Compound & Theory & Remark & Result \\
\hline
Ba3Tl/a-HfO2 stack & r2SCAN & a learned potential made the glass & electrode work function (WF) after interface cleavage 2.329 eV \\
P63/mmc Ti3SiC2(0001) on P-4m2 AlInP2(112) [zincblende (110)] & r2SCAN+rVV10 & - & shortest distance across the interface 2.48 Å; interfacial dipole energy 0.32 eV \\
cubic LuS(100)/trigonal TiTe2(0001) & r2SCAN+rVV10 & - & work of separation 1.17 J m-2; shortest distance across the interface 3.00 Å; junction contact potential -2.65 eV \\
Y5Si3 on GaN(000-1) & r2SCAN with HSE06 band edges & this method failed its lab check & Schottky barrier height for electrons 1.07 eV; Schottky barrier height for holes 2.08 eV \\
Ba0.5Sr0.5Sn0.5Ti0.5O3/La0.5Bi0.5ScO3 on Ba0.5Sr0.5Sn0.5Ti0.5O3(001) & a dielectric-dependent hybrid + SOC & this method failed a lab check: barrier for electrons & ΔEc (La0.5Bi0.5ScO3 relative to Ba0.5Sr0.5Sn0.5Ti0.5O3) -0.126 eV \\
crystalline Ta3TiN4/a-HfO2 stack, with 2 O/nm² at the interface & r2SCAN & a learned potential made the glass & electrode work function (WF) after interface cleavage 4.675 eV; unrelaxed work of separation 3.798 J m-2 \\
TiZn3 on top of ZnO(10-10) & r2SCAN with HSE06 band edges & this method failed its lab check & Schottky barrier height for electrons -0.42 eV; Schottky barrier height for holes 2.92 eV \\
PbHfO3/La0.5Y0.5ScO3 on PrScO3(001) & a dielectric-dependent hybrid + SOC & - & ΔEv (PbHfO3 relative to La0.5Y0.5ScO3) 0.779 eV; theoretical Eg(PbHfO3) 3.424 eV; theoretical Eg(La0.5Y0.5ScO3) 6.226 eV \\
a-Ca0.7Al0.3O0.84N0.21 deposited on GaN & r2SCAN with hybrid band edges & a learned potential made the glass; this method failed a lab check: barrier for electrons & ΔEc (Ca0.7Al0.3O0.84N0.21 minus GaN) 1.209 eV \\
amorphous Ho0.7Hf0.3O1.65 on 4H-SiC & r2SCAN with hybrid band edges & a learned potential made the glass; 4f levels left out & ΔEv (barrier for holes from 4H-SiC into Ho0.7Hf0.3O1.65) 2.445 eV \\
Pm-3m TmIn3(100) on P-4m2 AlInAs2(100) [zincblende (110)] & r2SCAN+rVV10 with HSE06 band edges & this method failed a lab check: a barrier's change between two metals on one substrate; 4f levels left out & Schottky barrier height for electrons 0.54 eV; Schottky barrier height for holes 0.85 eV \\
R-3m YOF(0001) on Cmc21 Si2N2O(010) & r2SCAN+rVV10 & - & work of separation 1.32 J m-2; shortest distance across the interface 1.66 Å; interfacial dipole energy -1.93 eV \\
Er5Ga3 on BeTe(001) & r2SCAN with HSE06 band edges & this method failed its lab check; 4f levels left out & Schottky barrier height for electrons 0.77 eV; Schottky barrier height for holes 1.64 eV \\
ScNi on top of 3C-SiC(100) & r2SCAN & - & interfacial energy per unit area (γ_int) 1.08 J m-2 \\
Fd-3m YPt2(111) on Pm-3m TaIr3(111) & r2SCAN+rVV10 & - & work of separation 4.37 J m-2; shortest distance across the interface 2.57 Å; junction contact potential -1.69 eV \\
tetragonal Ti5Si4(001)/SnSe(010) [Cmcm] & r2SCAN+rVV10 & - & shortest distance across the interface 2.51 Å; interfacial dipole energy -0.31 eV \\